Computed values

Formula	Symmetry	Case	Method	Remark	Result
clean Cu(111) surface	-	reaction [C4H9O3P]H* + MoCl5 → [C4H9O3P]MoCl4* + HCl at a full inhibitor layer of butylphosphonic acid (bound by BuPO3H2 → PC4H10O3* + ½ H2; 5.4 per nm²), 1.48 nm² surface unit cell	optB88-vdW//r2SCAN+rVV10	not checked against measurements; from a constrained structure, not a true saddle	transition-state level, with the zero of energy at the separated reactants 2.82 eV
reaction Ru(C6H6)(chd)(g) + 12 (CH3)2NNH2(g) → Ru(s) + 12 CH3NCH2(g) + 12 HCN(g) + 19 H2(g)	-	chd: 1,3-cyclohexadiene	rev-vdW-DF2	this method missed its lab check, putting depositions too far uphill	ΔE_elec of reaction 21.34 eV; free energy change of the reaction at 200 °C, 1 bar of each gas -5.36 eV; free energy change of the reaction at 300 °C, 1 bar of each gas -9.75 eV; free energy change of the reaction at 400 °C, 1 bar of each gas -14.21 eV
InGaZnO4 (amorphous, low density, 5.53 g/cm³)	-	O atom (bonded to 1 Ga and 2 Zn; 2.78 Å from the defect) at interstitial H (charge -1; as H on metal; nearest metals In at 1.7 Å, Ga at 2.9 Å, In at 2.9 Å, Ga at 3.4 Å and Ga at 3.5 Å)	DFT-r2SCAN	not checked against measurements; a learned potential made the glass; usually not the lowest form at this charge; includes a lasting rearrangement of the glass; without the cell's charged background, about 0.2 eV higher per unit of positive charge; with the core hole its sign may differ	O 1s binding energy shift in the initial-state approximation, relative to the O mean in the pristine film 0.06 eV; initial-state chemical shift of the O 1s XPS binding energy from the same atom's defect-free value 0.41 eV
baddeleyite-type hafnium oxide	-	substitutional Si on the Hf site (Si_{Hf}), charge -1, spin 1/2, about C1 symmetry, nucleus: O with 3 Hf at 2.07 to 2.13 Å, 2.76 Å from the atom with the most spin	DFT-HSE06	-	p-orbital spin population in the atom's PAW sphere 0.021 electrons
AlH(CH3)2Cl* dissociation to Al(CH3)2Cl* + H* on the IrAl(110) surface exposing both Al and Ir	-	-	harmonic transition-state theory on RPBE//rev-vdW-DF2	a bond is so stretched that an adsorbate may be little more than its pieces	log10(k1/s⁻¹), forward step, T = 200 °C 12.4; log10(k1/s⁻¹), forward step, T = 300 °C 12.6; log10(k1/s⁻¹), forward step, T = 400 °C 12.7
oxygen vacancy in amorphous In–Ga–O (In:Ga = 1:1)	-	mean value over samples	DFT-r2SCAN	a learned potential made the glass; not checked against measurements; the RPA puts such levels lower in energy	E_CBM − ε(+2/0), each charge state in its own ground-state site -0.45 eV
hydroxylated α-cristobalite SiO2(101) with 4.9 single silanols per nm²	-	reaction O-HfCl3* + O → O-HfOCl2* + Cl (ligand's substitution by a radical; following O-H* + HfCl4 → O-HfCl3* + HCl; the grafted Hf is bonded to one O and one OH of the surface), surface cell area 1.63 nm²	r2SCAN+rVV10	-	new Hf-O bond length in the product 1.97 Å
Si(100)-(2×1), with one H on each dimer atom	-	etch step H2O2(g) → H2O (near the surface, with no covalent bond to it) + O (on a further Si and its neighbour Si), with the surface's Si-Si parted (the first reaction of H2O2 near the Si-Si dimer bond of (*Si)2(*SiH)SiH; biaxially strained by +2%), 1.23 nm² cell	HSE06-D3(BJ)//r2SCAN+rVV10	not checked against measurements	reactant adsorption energy (negative if bound) -0.27 eV; reaction energy ΔEr (product relative to isolated reactants) -4.87 eV
free-standing (0001) film of 9 cation layers cut from layered hexagonal (P63/mmc) AlN	-	clean slab, indexed to a 3.3 × 3.3 × 4.1 Å bulk cell	r2SCAN+rVV10	not checked against measurements; the k-mesh can miss a band edge	ionization energy averaged over both surfaces 5.34 eV; depth of the conduction band minimum below the vacuum level, averaged over both faces 1.53 eV; calculated energy gap (counting any surface states) 3.81 eV
gaseous Zr(MeCp)	-	name: (methylcyclopentadienyl)zirconium	ωB97M-V//ωB97X-D3(BJ)	a ground state's spin is unsure; spin-contaminated	energy of the optimised anion relative to the vertically formed anion -0.03 eV
β-silicon nitride	No. 176	substitutional Ga on the Si site (Ga_{Si}), charge 0, spin 1/2, about Cs symmetry, nucleus: Si with 4 N at 1.72 to 1.74 Å, 4.22 Å from the atom with the most spin, mean of 2 alike	PBEsol on HSE06 geometries	-	Voronoi atomic spin population ρ 0.000 electrons
bare, unpassivated (100) TiN	-	C atom (bonded to O and 2 C) of intact adsorbed acetylacetone (enol), 0.86 nm⁻² coverage	PBEsol ΔSCF on r2SCAN+rVV10 geometries	not checked against measurements	core-level C 1s binding-energy shift (relative to C bonded to O and 2 C in gaseous Hacac, 1.25, 1.43 and 1.50 Å from its heavy neighbours, after adding the adsorbate-free surface's work function) -3.94 eV
amorphous Ga2O3 (a-Ga2O3)	-	O atom (bonded to 3 Ga; 2.43 Å from the defect) at an O vacancy holding two H (charge +2; as one H on metal and a hydroxyl; the missing O was bonded to 4 Ga; nearest metals Ga at 1.8 Å, Ga at 2.1 Å, Ga at 2.2 Å, Ga at 2.4 Å and Ga at 3.3 Å)	LAK on r2SCAN geometries	such values missed their lab check; a learned potential made the glass	oxygen-17 quadrupolar coupling C_Q 4.07 MHz
antiparallel bilayer SnSe2 with AbC AcB stacking	-	under a normal load of 8 GPa, stacking sequence read from the bottom, uppercase = anion	HSE06 on r2SCAN+rVV10 geometries	not checked against measurements	energy of the top of the valence band measured from the vacuum level on the upper side, at 0.39 of the distance from Γ to K -6.190 eV; fraction of the VBM probability density in layer 1 from the bottom 51 %; fraction of the VBM probability density in layer 2 from the bottom 49 %; E_CBM(M) − E_vac (top side) -5.085 eV; CBM weight on layer 1 from the bottom 28 %; CBM weight on layer 2 from the bottom 72 %
HfZrO4	Pc	N on O's site next to a vacancy of O, polar orthorhombic phase, Hf and Zr in alternate (001) planes, charge +3, on the O site with 2 Hf at 2.04 to 2.14 Å and 1 Zr at 2.17 Å and the O site with 2 Zr at 2.03 to 2.16 Å and 1 Hf at 2.13 Å, atom: N with 1 O at 1.51 Å, 2 Hf at 2.17 to 2.34 Å and 1 Zr at 2.19 Å, part of the defect	HSE06 ΔSCF on r2SCAN geometries	such values missed their lab check	N 1s core-level shift with respect to N_O in the -1 charge state 3.54 eV
Ir (iridium)	No. 225	C interstitial defect (C_{i}), CH4 and H2 partial pressures of 1 bar each, compound formation neglected	DFT-r2SCAN	this method missed its lab check on heats of solution	log₁₀ ceq (dissolved C atoms per host atom, T = 100 °C) -44.9; log₁₀ ceq (dissolved C atoms per host atom, T = 400 °C) -22.6; log₁₀ ceq (dissolved C atoms per host atom, T = 800 °C) -12.0
Ge(100)-(2×1) surface with one OH and one H per dimer (all OH on the same side of the dimer row)	-	etch step (*Ge)2(*GeH)Ge(OH) + HCl(g) → (*Ge)2(*GeH)GeCl + H2O(g) (HCl replacing OH), at the Ge that starts bonded to O at 1.80, Ge at 2.44, Ge at 2.45 and Ge at 2.52 Å, whose 1.80 Å bond breaks, 1.28 nm² cell	transition-state theory on HSE06-D3(BJ)//r2SCAN+rVV10 with a ωB97M-V cluster correction	r2SCAN+rVV10 missed its lab check on barriers; a higher saddle may lie on the way; the saddle covers only a later part of the step	log10 of the forward rate per vacant site (s⁻¹) from the gas at a reactant partial pressure of 1 Torr and 600 °C 4.3; log10(k/s⁻¹) for barrier crossing from the start of the reaction path at 25 °C 10.3; log10(k/s⁻¹) for barrier crossing from the start of the reaction path at 250 °C 11.4; log10(k/s⁻¹) for barrier crossing from the start of the reaction path at 600 °C 12.0
Al8Mo3	C2/m	r2SCAN structure, axes b < a < c	LAK	its Fermi surface is small, so slight doping could change this greatly; it has a gap, or nearly one, in some functional, so may be no metal	vF (Fermi-surface average) 2.63 ×10⁵ m/s
clean NiSi(010) surface (indexed in Pnma with b as the shortest axis)	-	Si atom (in Cl4Si2; bonded to 2 Cl and Si, and to Si of the surface) of reacted Si2Cl6 (split into Cl4Si2 (on Ni and Si) and 2 × Cl (on Si)), 0.89 nm⁻² coverage	PBEsol ΔSCF on r2SCAN+rVV10 geometries	its lab check passed, but had no case like this; the thin slab distorts; the surface is metastable, as it has a lower form; other products may be lower	Fermi-referenced Si 2p3/2 XPS binding energy calibrated to a single measured peak 100.94 eV; Si 2p3/2 core-level shift with respect to the substrate line 1.17 eV
Cu2O(100) with 5.6 bridging OH per nm² (a model of copper's native oxide)	-	reaction RuCp2 → C10H9Ru* + H* (by C-H scission, and then H2O leaves to the gas, taking the surface's OH with it; RuCp2 = bis(cyclopentadienyl)ruthenium), 1.43 nm² cell, gas at 10 Pa	transition-state theory on rev-vdW-DF2//r2SCAN+rVV10	this method missed its lab check on sticking probabilities; a lower path may exist	Arrhenius activation energy Ea with the adsorbed state as initial state, T = 250 °C 1.33 eV; log10 of the forward rate constant from the adsorbed state (s⁻¹) at 250 °C -0.1; log10(k_rev/s⁻¹) at 250 °C 10.5; log10 of the reaction probability per surface collision at 250 °C -11.1
clean α-Al2O3(0001)	-	Cl atom (in Cl4Nb; bonded to Nb, and to Al of the surface; one of 2 alike) of reacted NbCl5 (split into Cl4Nb (on Al and O) and Cl (on Al)), 0.73 nm⁻² coverage	r2SCAN on r2SCAN+rVV10 geometries	other products may be lower	atoms-in-molecules (AIM) charge on Cl in the ground state -0.72 e; Bader charge on Cl in the core-hole state, including the charge of the hole 0.00 e; adsorbate Bader electron gain in the core-hole state (overstates charge transfer) 0.22; difference between the highest and lowest initial-state Cl 2p3/2 shifts of like atoms 0.20 eV
Nb3Al2N	No. 213	geometry optimized at the r²SCAN level	r2SCAN + SOC	-	vF (Fermi-surface average) 2.59 ×10⁵ m/s
the gas-phase reaction Ti(NMe2)(OMe)3 → Ti(OMe)3 + NMe2	-	-	a collision-limit estimate on ωB97M(2)//PBE0-D3(BJ)	not checked against measurements	upper bound on log10(k∞/s⁻¹) at 200 °C -11.6; upper bound on log10(k∞/s⁻¹) at 300 °C -5.9; upper bound on log10(k∞/s⁻¹) at 400 °C -1.9
the reaction Ni(C2H5)Cl* → NiCl* + C2H5* on Ni(111)	-	-	optB88-vdW//rev-vdW-DF2	this method puts whole depositions too far uphill	reaction energy E_rxn, non-interacting separate adsorbates 0.36 eV
non-crystalline Sc2O3	-	reaction Sc-O + H2O → Sc-OH + H-O of one molecule with one Sc-O bond, one typical site: 2.31 Å bond, attacked Sc with 7 O neighbors, leaving O with 4 Sc neighbors, angles to the bond 90°, 100° and 132°	transition-state theory on r2SCAN+rVV10	not checked against measurements; a learned potential made the glass; other bonds change too; may be several orders of magnitude too high; the search is unsure in glasses with a metal; includes the molecule's move from another atom, where it may react more easily; rough, as the saddle's unstable mode wasn't resolved; a higher saddle may lie on the way; no tunnelling or back reaction	base-10 logarithm of the unimolecular rate constant in s⁻¹ for reaction of the pre-reactive complex at 25 °C -1.7
wurtzite ZnO	P63mc	Mo on Zn's site, in the growth that favours it most, with chemical potentials relative to the elements of -0.07 eV for Mo and -0.08 eV for Zn	r2SCAN with HSE06 band edges	not checked against measurements	formation energy at the VBM for charge state +2 -2.82 eV
Rh (rhodium)	No. 225	uniaxial deformation normal to the (100) planes, Poisson effect suppressed	DFT-PBEsol	-	true axial stress σt under 1.2% tensile strain 5.47 GPa; true axial stress σt under 3% tensile strain 12.9 GPa; true axial stress σt under 6% tensile strain 23.2 GPa; true axial stress σt under 9% tensile strain 31.3 GPa
gaseous SH(OEt)	-	name: ethoxohydridosulfur	ωB97M-V//ωB97X-D3(BJ)	-	S 3p character of the vertically ionized orbital 84 %; O 2p character of the vertically ionized orbital 12 %; RMS radius of the orbital vacated by vertical ionization 1.4 Å
MoOBr4* → MoBr4* + O* on Mo(321)	-	-	harmonic transition-state theory on r2SCAN+rVV10//rev-vdW-DF2	the same calculation in rev-vdW-DF2 missed its lab check on barriers; only an estimate, as no saddle converged; further bonds break past the saddle	log10(k1/s⁻¹), forward step, T = 200 °C 9.1; log10(k1/s⁻¹), forward step, T = 300 °C 9.7; log10(k1/s⁻¹), forward step, T = 400 °C 10.1; log10 of the backward rate constant in site⁻¹ s⁻¹ at 300 °C and unit coverages -6.0; log10 of the reactive uptake coefficient per gas-surface collision at T = 300 °C 0.0
reaction Al(CH3CH(CH2)CH3)(Cp)* → Al(Cp)* + CH3CH(CH2)CH3* on Al-terminated RuAl(100)	-	-	harmonic transition-state theory on r2SCAN+rVV10//rev-vdW-DF2	the same calculation in rev-vdW-DF2 missed its lab check on barriers; the saddle has no imaginary mode on a rigid slab	log10(k1/s⁻¹), forward step, T = 200 °C 5.0; log10(k1/s⁻¹), forward step, T = 300 °C 6.5; log10(k1/s⁻¹), forward step, T = 400 °C 7.6; log10 of the backward rate constant in site⁻¹ s⁻¹ at 300 °C and unit coverages 10.3
e + MoSCl3 → S + MoCl3+ + 2e (dissociative ionization, gas phase)	-	-	ωB97M-V//ωB97X-D3(BJ)	not checked against measurements	thermochemical threshold at 0 K 12.87 eV
Si–H oxidation in SiH(SiH3)2–H (Si cluster model) by H2O2(aq)	-	3 extra explicit H2O, [etchant] = 1 M, one-step oxidation, not the lowest path found	r2SCAN-D4/SMD//B3LYP-D4	this method missed its lab check; a closed shell was kept, though an open one is lower	largest free energy barrier at 25 °C measured from the reactants or any preceding minimum 101.0 kJ mol⁻¹